Computed values

Calculations on the (110) facet of cubic Ru2FeSn in #225 (8.7-Å-thick slab) with DFT-PBEsol yield a net magnetic moment μ of 0.90 μB/atom.
Calculations on the (010) surface of MnFe3 in Cmmm (3.9 Å film) with DFT-PBEsol (remark: doubtful) yield a net magnetic moment μ of 1.65 μB/atom.
With DFT-PBEsol, we obtain for perovskite YCrO3 (remark: not the ground state) a net magnetic moment μ of 0.60 μB/atom.
With DFT-PBE, we obtain for a (111) slab of Ni (about 12 Å thick, with copper in place of the outermost nickel) a net magnetic moment μ of 0.35 μB/atom.